Computed values

Q: What does GGA-PBEsol give for sphalerite-type cadmium(II) selenide (+3% uniaxial strain along [110], other dimensions held)?
A: The min. optical phonon freq. at Γ (imag. as negative) is 156.4 cm⁻¹.

Q: What does SevenNet-l3i5 (machine-learned potential) give for Sr3MgO [Pm-3m]?
A: The min. optical phonon freq. at Γ (imag. as negative) is 81.92 cm⁻¹.

Q: What does GGA-PBEsol give for RhGeO4 [Cmmm] (+1% uniaxial strain along [010])?
A: The min. optical phonon freq. at Γ (imag. as negative) is 132.6 cm⁻¹.

Q: What does r2SCAN+rVV10 give for WSnS₂Se₂ [#164]?
A: The min. optical phonon freq. at Γ (imag. as negative) is 25.66 cm⁻¹.

Q: What does r²SCAN give for Sn4SSeTe2 [R3m]?
A: The min. optical phonon freq. at Γ (imag. as negative) is 30.34 cm⁻¹.

Task: estimate the GGA-PBEsol result for Ga₄AlPAs₄ [#160] (-2.25% biaxial strain in the (0001) plane).
Answer: min. optical phonon freq. at Γ (imag. as negative) 44.16 cm⁻¹

Q: What does PET-OMat-S (machine-learned potential) give for Cu₅InSb [#123]?
A: The min. optical phonon freq. at Γ (imag. as negative) is 72.76 cm⁻¹.

Task: estimate the r²SCAN result for Ag3PS4 [Pmn21] (+0.5% biaxial strain in the (001) plane).
Answer: min. optical phonon freq. at Γ (imag. as negative) 23.16 cm⁻¹

Task: estimate the r²SCAN result for TaTiPd2 [P4mm].
Answer: min. optical phonon freq. at Γ (imag. as negative) 129.6 cm⁻¹

Q: What does HSE06 give for HgGa₄P₄Se [#160] (+1.5% biaxial strain in the (0001) plane)?
A: The min. optical phonon freq. at Γ (imag. as negative) is 28.55 cm⁻¹.

Task: estimate the GGA-PBEsol result for BaPt₃Ni₂ [#191].
Answer: min. optical phonon freq. at Γ (imag. as negative) 85.33 cm⁻¹

Task: estimate the r²SCAN result for La3In2 [I4/mmm].
Answer: min. optical phonon freq. at Γ (imag. as negative) 33.71 cm⁻¹

Task: estimate the BEEF-vdW result for B2PSb [R3m].
Answer: min. optical phonon freq. at Γ (imag. as negative) 82.99 cm⁻¹

Task: estimate the GGA-PBEsol result for SrNiSiN [#129].
Answer: min. optical phonon freq. at Γ (imag. as negative) 109.3 cm⁻¹, phonon contribution to the basal-plane electrical resistivity at 300 K 32.03 μΩ-cm, 300 K lattice-scattering resistivity along c 96.59 μΩ-cm, total EPC strength λ 0.342 and electron mean free path at 300 K 5.768 nm

Task: estimate the GGA-PBEsol result for Mg5Se4Te [R3m].
Answer: min. optical phonon freq. at Γ (imag. as negative) 28.16 cm⁻¹, direction-averaged optical dielectric constant 4.993 and orientationally averaged refractive index in the long-wavelength limit 2.235

Task: estimate the GGA-PBEsol result for SrAgSeCl [#129].
Answer: min. optical phonon freq. at Γ (imag. as negative) 38.21 cm⁻¹

Q: What does r²SCAN give for AgAu₅Sn₂ [#139]?
A: The min. optical phonon freq. at Γ (imag. as negative) is 22.01 cm⁻¹.

Q: What does r²SCAN give for Ga5N3As2 [R3m] (-1% biaxial strain in the (10-10) plane)?
A: The min. optical phonon freq. at Γ (imag. as negative) is 48.28 cm⁻¹.

Task: estimate the LDA result for Sn2Si2CGe3 [Pmm2].
Answer: min. optical phonon freq. at Γ (imag. as negative) 55.07 cm⁻¹

Q: What does GGA-PBEsol give for Al5PAsSb3 [Imm2] (at 2 GPa)?
A: The min. optical phonon freq. at Γ (imag. as negative) is 48.25 cm⁻¹.

Task: estimate the GGA-PBEsol result for Li₃H₂F [#164].
Answer: min. optical phonon freq. at Γ (imag. as negative) 203.2 cm⁻¹, direction-averaged optical dielectric constant 3.307, orientationally averaged refractive index in the long-wavelength limit 1.818 and ne − no -0.106

Q: What does LDA give for Rb₂PoBr₆ [#87]?
A: The min. optical phonon freq. at Γ (imag. as negative) is 33.52 cm⁻¹.

Q: What does MACE-MPA-0 (machine-learned potential) give for MgPd2 [Fd-3m]?
A: The min. optical phonon freq. at Γ (imag. as negative) is -54.22 cm⁻¹.

Task: estimate the vdW-DF3-opt2 result for YAu2Si2 [I4/mmm] (on the lattice of YFe2Si2).
Answer: min. optical phonon freq. at Γ (imag. as negative) 99.91 cm⁻¹

Task: estimate the r²SCAN result for CaIrSn [#129] (at 4.5 GPa).
Answer: min. optical phonon freq. at Γ (imag. as negative) 92.50 cm⁻¹

Q: What does PET-OMat-S (machine-learned potential) give for TaV2Si6 [C222]?
A: The min. optical phonon freq. at Γ (imag. as negative) is 137.2 cm⁻¹.

Task: estimate the GGA-PBEsol result for barium zinc oxide [#152] (-2.4% uniaxial strain along [0001]).
Answer: min. optical phonon freq. at Γ (imag. as negative) 72.76 cm⁻¹, direction-averaged optical dielectric constant 4.266, orientationally averaged refractive index in the long-wavelength limit 2.065 and ne − no 0.004

Task: estimate the GGA-PBEsol result for VIrPd [#194].
Answer: min. optical phonon freq. at Γ (imag. as negative) 60.71 cm⁻¹

Q: What does r²SCAN give for Ta₂Ti₃Mn [#166]?
A: The min. optical phonon freq. at Γ (imag. as negative) is 119.5 cm⁻¹.

Q: What does GGA-PBEsol give for Pb₂Cd₂S₃Te [#6] (+1.5% uniaxial strain along [010])?
A: The min. optical phonon freq. at Γ (imag. as negative) is 21.93 cm⁻¹, the direction-averaged optical dielectric constant is 9.299 and the orientationally averaged refractive index in the long-wavelength limit is 3.049.

Q: What does PET-OMat-S (machine-learned potential) give for δ-AuSn (+1% uniaxial strain along [11-20])?
A: The min. optical phonon freq. at Γ (imag. as negative) is 42.47 cm⁻¹.

Q: What does MACE-MPA-0 (machine-learned potential) give for Sc₃RuAl₃Sn₂ [#189]?
A: The min. optical phonon freq. at Γ (imag. as negative) is 98.49 cm⁻¹.